Calculated properties

Within r2SCAN, an In atom (bonded to 6 O; 2.59 Å from the defect) at an O vacancy holding two H (charge +2; as one H on metal and a hydroxyl; the missing O was bonded to 2 Ga and 2 Zn; nearest metals Ga at 1.8 Å, Ga at 1.9 Å, Zn at 2.6 Å, Zn at 3.4 Å and Zn at 3.6 Å) in InGaZnO4 in a low-density amorphous state at 5.24 g/cm³ (remark: such values missed their lab check, which had only other elements; a learned potential made the glass; includes a lasting rearrangement of the glass; the sign means little, as η is near 1) is found to have an indium-115 quadrupolar coupling C_Q of 137 MHz and an EFG asymmetry parameter η of 0.96.